We ran transition-state theory on optB88-vdW//r2SCAN+rVV10 on the reaction Mo(NMe2)4 → Mo(NMe2)3* + NMe2* (Mo(NMe2)4 = tetrakis(dimethylamido)molybdenum) at a full inhibitor layer of bis(dimethylamino)dimethylsilane (bound by SiMe2(NMe2)2 → SiC4H12N* + C2H6N*; 1.3 per nm²) on bare W(110) (1.48 nm² cell, gas at 10 Pa) (remark: not checked against measurements; the inhibitors move aside, over an unknown barrier; with estimated vibrations) and found that its common logarithm of the forward reaction rate coefficient (per second, from the adsorbed state) at 250 °C is -15.7.
When SiHN(C(CH3)(NCH3))(CH3)* → SiN(C(CH3)(NCH3))(CH3)* + H* on the Ru(10-11) surface is calculated with rev-vdW-DF2 (remark: not checked against measurements), the reaction energy at infinite separation of the adsorbed species is -0.54 eV.
We ran CCSD(T)//ωB97X-D3(BJ) on the I⁻ + SnOI⁺ (rearranged) ion-pair channel of gas-phase SnOI2 under electron impact (remark: not checked against measurements) and found that its thermochemical threshold at 0 K is 6.45 eV.
When a substitutional Si impurity at the In site (Si_In) in zinc-blende InP [F-43m, #216] (net charge +1 per defect, number density 1 x 10^20/cm^3, scattering by free charge carriers excluded) is calculated with r2SCAN + T-matrix and Boltzmann transport (remark: this method missed its lab check on dopants that give free carriers; the defect's scattering is probably a little low), the phonon thermal conductivity at room temperature with defect-induced force-constant changes but no mass difference is 39.0 W/(m·K).
We ran rev-vdW-DF2 on the cyclic adsorbate CH(SiH2)CHCHCHCH on the Si termination of hexagonal MoSi2(10-11) (remark: this method missed its lab check) and found that its energy of formation from SiH4(g), CH4(g) and H2(g) is 4.20 eV.
When a C atom (in a molecule with no bond to the surface; bonded to 2 H and 2 C) of intact adsorbed (2,4-dimethylpentadienyl)(ethylcyclopentadienyl)ruthenium on a-SiO2 (4.1 OH/nm²) (0.69 nm⁻² coverage) is calculated with r2SCAN+rVV10 (remark: one small patch, and a learned potential made the glass; the surface is metastable, as it has a lower form), the shortest C-H bond distance is 1.09 Å, the maximum bond distance r_max(C–H) is 1.10 Å, the lower end of the C–C bond-length range is 1.50 Å, the longest C–C bond length is 1.52 Å and the height h above the top non-H atom of the adsorbate-free slab is 0.7 Å.
We ran r²SCAN on fcc Ir(111) under a thin melt-quenched SiOCH layer (layer of 55 atoms per nm², mean of 2 samples, 102 Å² surface cell) (remark: not checked against measurements; a learned potential made the layer) and found that its k∥-conserving fraction of electron reflection is 0.38 and its probability of electron reflection into another band is 0.49.
We ran r2SCAN-D4//ωB97X-D3(BJ) on the gas-phase dissociative ionization e⁻ + AlH2(hmds) → AlH(hmds) + H⁺ + 2 e⁻ (hmds: bis(trimethylsilyl)amido) (remark: not checked against measurements) and found that its thermochemical threshold at 0 K is 17.01 eV.
When the band of the bend of OH bonded to Hf and three Mg (the higher in wavenumber of 2 such; one mode per cell) at the reacting site after the step O-H* + HfCl4 → O-HfCl3* + HCl on hydroxylated MgO(111), with 13.1 bridging OH per nm² (lateral cell size 0.9 nm²) is calculated with GGA-PBEsol (remark: not checked against measurements; the product may have lower forms), the absolute IR intensity A per cell (E-field perpendicular to the surface) is 110 km/mol.
When the gas-phase dissociation Hf(NH2)2(NMe2)2 → Hf(NH2)(NMe2)2 + NH2 is calculated with ωB97M-V//ωB97X-D3(BJ) (remark: not checked against measurements), the bond strength (BDE, 0 K) is 4.65 eV.
We ran r²SCAN on interstitial F at the Si-terminated CoSi2(111)/N-terminated WC-type TaN(0001) coincidence interface (1 solute per 0.86 nm², 7:12 surface unit cell match, twist angle 10.9°, TaN strain -2.2% and -2.2%) (remark: this method missed its lab check; an idealized interface, with no sites tried inside the TaN; a lower structure may exist; the clean interface may be only metastable; the fracture surfaces are metastable; the conductor would break within itself first) and found that its Δ(2γ_int) per solute atom in the Rice-Wang model, solute on the CoSi2 fracture surface (negative = embrittling) is -1.38 eV and its change in work of separation per unit area, solute on the CoSi2 fracture surface is -0.26 J/m^2.
We ran PBE0-D3(BJ) on the gas-phase reaction PdI2 → PdI + I (remark: not checked against measurements) and found that its bond dissociation enthalpy at 298 K is 168.1 kJ/mol and its ΔS of reaction at T = 298 K and p = 1 bar is 116 J/(mol K).
We ran r²SCAN on Rh_i in amorphous Ni60Nb40 (atom relaxed after insertion at the largest voids, unweighted mean over sites) (remark: not checked against measurements; a learned potential made the glass; other atoms move most in some hops) and found that its formation energy of the saddle-point configuration of the lowest-barrier hop, with μ_Rh = E(bulk Rh) is 1.00 eV.
When a 6-atom Co cluster on Ta(110) (lowest form found, unreacted with the surface) is calculated with r2SCAN+rVV10 (remark: this method missed its lab check; its magnetic state differs between methods), the energy gain per atom on clustering of isolated adatoms (positive if clustering is favourable) is 0.08 eV, the energy cost of splitting off one atom as an isolated adatom is 0.21 eV, the average energy per atom needed to remove all atoms of the cluster from the surface to vacuum as free atoms is 4.74 eV, the E_frag (4 + 2 atoms, fragments adsorbed) is 0.37 eV and the E_frag (3 + 3 atoms, fragments adsorbed) is 0.41 eV.
We ran PBEsol on HSE06 geometries on C on O's site in β-Ga2O3 [C2/m] (charge +1, spin 1/2, on the O site with 3 Ga at a mean 1.87 Å, about Cs symmetry, nucleus: Ga with 5 O at 1.91 to 2.10 Å and 1 C at 2.27 Å, 2.27 Å from the atom with the most spin) (remark: this charge is never the stable one; the isotropic part lacks core polarization) and found that its gallium-69 contact hyperfine constant is 264 MHz and its Ga-69 dipolar hyperfine constant A_dip (A∥ = A_iso + 2A_dip) is 27.0 MHz.
When Li and P co-doped wurtzite GaN (12.5% and 12.5% of cation sites, respectively) (zero pressure, one Ga36Li6P6N48 SQS) is calculated with LDA (remark: not checked against measurements), the ε⊥(0) relative to c at fixed strain is 10.89 and the ε∥(0) for E ∥ c at fixed strain is 13.54.